Simulation summary

Ca-Ti co-doped wurtzite GaN with 8.33% Ca and 8.33% Ti on the cation sites, (0001) film, biaxial strain ε = 0%, one quasi-random cation arrangement in a Ga40Ca4Ti4N48 cell; r2SCAN meta-GGA (remark: not checked against measurements); ε_⊥^S (static, E ⊥ c) 10.76; static dielectric constant along c at fixed strain 13.14
HfZrO4 in Pc, F on O's site next to Ti on Hf's site, polar orthorhombic phase, Hf and Zr in alternate (001) planes, charge -1, spin 1, on the O site with 2 Hf and 1 Zr at a mean 2.11 Å, about C1 symmetry, nucleus: Ti with 6 O at 2.16 to 2.40 Å and 1 F at 2.19 Å, part of the defect and with the most spin; r2SCAN on HSE06 geometries (remark: transition-metal guests' couplings missed their lab check; the orbital term is left out, and may be large; in a test radical the isotropic part was over 25% off the all-electron value); ⁴⁷Ti anisotropic hyperfine coupling b (A∥ = a + 2b) -2.20 MHz
cubic boron arsenide in F-43m, #216, Ti at the B position, charge state -1, 2 unpaired electrons, off-site Ti resembling a vacancy-interstitial pair; r2SCAN meta-GGA; distance of the titanium atom from its nominal lattice position 1.93 Å
the aqueous cleavage of the Si-N bond of Si(NHSiH3)(NH2)2-NHSiH3 (a cluster model of silicon nitride) by two HF, 3 further explicit waters, etchant at 1 mol/L, its parts already together, associative path; r2SCAN-D4/SMD//B3LYP-D4 (remark: this method missed its lab check); Gibbs free energy of the product complex relative to the separated reactants at 25 °C -129.5 kJ/mol
monoclinic zirconia in P21/c, #14, Y at the Zr position next to F at the O position, lowest formation energy configuration for each q; r2SCAN meta-GGA (remark: not checked against measurements); relaxation volume in charge state 0 6.4 Å3; rate of change of formation energy with (001) in-plane biaxial tensile strain at charge 0 -92 meV/%; strain coefficient of the formation energy for uniaxial stress along [100], tension positive, charge state q = 0 -40 meV/%
W in Im-3m, ordered alloy with Au on 1 of 16 W sites, neutral W15Au cell of symmetry Pm-3m, in tension along [100], other stresses relaxed; DFT (PBEsol); Cauchy stress at 11.2% tensile strain 19.9 GPa; Cauchy stress at 12.5% tensile strain 19.8 GPa; Cauchy stress at 15% tensile strain 19.8 GPa; Cauchy stress at 17.5% tensile strain 18.2 GPa
near-interface Ge vacancy in SiO2/Si0.75Ge0.25(110) (Si0.75Ge0.25 pseudomorphic to Si), at a depth of 6.5 Å in the Si0.75Ge0.25 from interface 2, with 1 Ge + 3 Si as nearest neighbors; r2SCAN meta-GGA (remark: one site in one model; includes a wider rearrangement of the stack; the same calculation in HSE06 missed its lab check); defect transition level (0/-1) above E_V of Si0.75Ge0.25 0.26 eV; defect transition level (-1/-2) above E_V of Si0.75Ge0.25 0.55 eV
zinc-blende boron nitride, Cu at the B position, charge -1, spin 1/2, about Cs symmetry, nucleus: N with 3 B at 1.49 to 1.51 Å and 1 Cu at 1.81 Å, 1.81 Å from the atom with the most spin, mean of 2 alike; PBEsol on HSE06 geometries; a_iso(¹⁴N) 3.90 MHz; ¹⁴N dipolar HFCC A_dip (A∥ = A_iso + 2A_dip) 5.65 MHz; ¹⁴N NQCC -1.48 MHz; net unpaired spin inside the atomic Voronoi polyhedron 0.093 electrons
amorphous In-Ga-O with In:Ga = 1:1, Ga atom (bonded to 4 O at 1.84 to 1.95 Å), defect-free quenched configuration #7; r2SCAN meta-GGA (remark: such values missed their lab check; a learned potential made the glass); ⁷¹Ga C_Q 16.8 MHz; asymmetry parameter of the nuclear quadrupole interaction 0.85
CH3CO* → CH3* + CO* on Rh(100); RPBE//rev-vdW-DF2; activation energy (E_a) relative to the adsorbed reactant state 1.10 eV
rutile titanium dioxide in P42/mnm, #136, W at the Ti position, total spin moment of 1 μB in the +1 charge state and 2 μB in the 0 charge state; DD-r2SCAN (remark: depends on the cell's size; such values missed their lab check); vertical excitation energy from the defect level to the CBM, initial charge state 0 1.17 eV
P segregated to the coincidence interface between Ru(0001) and TiN(001), solute coverage 1 atom per 1.01 nm², 16:11 coincidence cell, 4.3° rotation, TiN strained 3.1% and -0.2%; r2SCAN meta-GGA (remark: not checked against measurements; an idealized interface, with no sites tried inside the TiN); min E_seg vs. substitutional solute in bulk Ru (E_seg < 0: segregation favored) -2.04 eV
gas-phase dissociation RhCp(vtms)(CO) → Rh(vtms)(CO) + Cp, vtms: vinyltrimethylsilane; r2SCAN-D4//ωB97X-D3(BJ) (remark: not checked against measurements); bond strength (BDE, 0 K) 3.47 eV
vitreous Al2SiO5, reaction Al-O + NH3 → Al-NH2 + H-O of one molecule with one Al-O bond, representative Al–O bond of 1.8 Å, attacked Al 4-coordinated by O, leaving O bonded to 1 Si and 2 Al at 92° and 138° to the bond, transition state; r2SCAN+rVV10 (remark: a learned potential made the glass; other bonds change too); partial charge of the attacked aluminum from Bader analysis 2.48 e; Bader charge on the leaving O atom -1.48 e; Bader charge on the N atom of the molecule -1.65 e; Bader charge on the transferred H atom 0.59 e
InAl3P4 in P-43m, #215, W at the In position, atomically ordered alloy; DD-RSH-CAM (remark: spin-orbit coupling matters here, and is left out; less sure for a partly filled d or f shell; a charge may not be stable); (+2/+1) level relative to the valence band maximum 0.03 eV; (+2/+1) level's depth below the conduction band minimum 2.52 eV
2H-aluminum nitride, Os at the Al position, charge +3, spin 1, about C3v symmetry, nucleus: N with 4 Al at 1.86 to 1.91 Å, 3.7 Å from the atom with the most spin, mean of 6 alike; r2SCAN on HSE06 geometries; ¹⁴N NQCC 0.12 MHz; net unpaired spin inside the atomic Voronoi polyhedron 0.009 electrons
P21/c monoclinic phase of ZrO2 with Al dopants at 12.5% of cation sites and charge-neutralizing O vacancies at 3.12% of sites, coherent with the (001) plane of the polar phase at +2% biaxial strain, in its own most stable orientation, one SQS supercell (Zr28Al4O62); DFT (PBEsol) (remark: not checked against measurements); shortest pseudocubic lattice parameter 5.080 Å; b_pc (a_pc ≤ b_pc ≤ c_pc) 5.120 Å; longest pseudocubic lattice constant 5.329 Å
amorphous organosilicate dielectric (SiCOH) averaging 0.33 methyl groups per silicon atom (simulated as Si30C10O55H30), reaction Si-CH3 + H2S → Si-SH + CH4 of one molecule with one Si-CH3 bond, scission of one 1.84 Å bond chosen for its low-lying transition state, with 3 O and 1 C around the attacked silicon and 3 H and 1 Si around the leaving carbon, whose other bonds lie 111°, 111° and 111° from it; r2SCAN on r2SCAN+rVV10 geometries (remark: the same calculation in r2SCAN+rVV10 missed its lab check on reaction energies; the glass is a bond-switching model); reaction energy ΔE (from the isolated molecule and bare glass, byproduct released as gas, negative if favorable) -0.61 eV
the transition state of the gas-phase ligand exchange TiH3F + SiH4 → TiH4 + SiH3F, singlet path; ωB97X-D3(BJ); bond-forming Si···F distance 1.83 Å; forming-bond Si-F Mayer BO 0.56
amorphous InGaZnO4 of low density (5.24 g/cm³), In atom (bonded to 5 O; 3.59 Å from the defect) at an O vacancy holding one H (charge -1; as H on metal; the missing O was bonded to 1 In, 1 Ga and 1 Zn; nearest metals Ga at 1.5 Å, Zn at 1.7 Å, In at 2.3 Å, Zn at 3.0 Å and Zn at 3.3 Å); HSE06 on r2SCAN geometries (remark: such values missed their lab check, which had only other elements; a learned potential made the glass; it may ionize in a larger cell; metals trap two of the electrons, and in HSE06 such forms are almost never as stable as charge +1; the sign means little, as η is near 1); ¹¹⁵In quadrupolar coupling constant C_Q -202 MHz
2H-MoTe2 (space group P63/mmc) with W replacing 4.17% of the Mo atoms (5.4×10²⁰ cm⁻³), layered crystal in bulk form, neutral dopant superlattice, r2SCAN+rVV10 cell parameters of the undoped host, SOC excluded; LAK on r2SCAN+rVV10 geometries (remark: not checked against measurements); electron–dopant coupling strength (RMS matrix element × cell volume, Δk = 0.59 Å⁻¹, 0.02 eV from the CB edge) 4 eV Å³
Si3N4 on the polar faces of Al0.25Ga0.75N, N vacancy (charge +3; 5.3 Å into the amorphous Si3N4 from the interface at the N face (000-1) of Al0.25Ga0.75N; nearest its centre are N at 2.2 Å, Si at 2.4 Å and Si at 2.6 Å) in a stack; PBEsol on HSE06 geometries (remark: atoms' shifts narrowly missed their lab check; one small model of the interface; includes a wider rearrangement of the stack; atoms move off their sites); defect-induced initial-state N 1s CLS of a single atom at 3.2 Å from the centre of the defect -0.05 eV; defect-induced initial-state N 1s CLS of a single atom at 3.3 Å from the centre of the defect 1.07 eV; defect-induced Si 2p XPS binding energy shift in the initial-state approximation for the one atom of the lower-valued of 2 types located 3.3 Å from the center of the defect 0.33 eV; initial-state Si 2p core-electron binding energy shift (ΔCEBE) induced by the defect on one atom lying 3.3 Å from its centre, the higher in value of 2 classes at that radius 0.50 eV
palladium silicide in P-62m, #189, Os in an interstitial position; optB86b-vdW on r2SCAN geometries (remark: not checked against measurements; it pushes an atom of Pd off its site); solution energy of Os relative to bulk Os 1.85 eV
gaseous InBr2, name: indium dibromide; binary-encounter-Bethe (BEB) theory on G0W0 levels//ωB97X-D3(BJ) (remark: not checked against measurements); electron-impact total ionization cross section (TICS) at 70 eV 12.9 Å²; electron-impact total ionization cross section (TICS) at 100 eV 12.2 Å²; electron-impact total ionization cross section (TICS) at 200 eV 9.40 Å²; electron-impact total ionization cross section (TICS) at 500 eV 5.48 Å²; electron-impact total ionization cross section (TICS) at 1000 eV 3.33 Å²